First-principles data

Crystal, Symmetry, Case, Theory, "Ballistic-limit conductance per cross-sectional area, current crossing the (0001) plane [×10¹⁵ S/m²]", "Ballistic-limit conductance per cross-sectional area, current crossing the (101̄0) plane [×10¹⁵ S/m²]", "Ballistic-limit conductance per cross-sectional area, current crossing the (112̄0) plane [×10¹⁵ S/m²]", "Ballistic-limit conductance per cross-sectional area, current crossing the (101̄1) plane [×10¹⁵ S/m²]"
Ir₆Sn₅B₂, P6̄2m, structure optimized with r2SCAN, r2SCAN + SOC, 0.306, 0.200, 0.206, 0.253